First-principles data

compound & symmetry & case & functional & remark & configurational energy relative to the ordered P4/nmm structure containing 100% unlike pairs [meV per atom] \\
\hline
tetragonal ordered W$_{0.5}$Mo$_{0.5}$O$_{3}$ & P4/nmm, no. 129 & P4/nmm order with 33% unlike pairs & HSE06 & doubtful: it includes the strain energy of another functional's geometry & -0.951 \\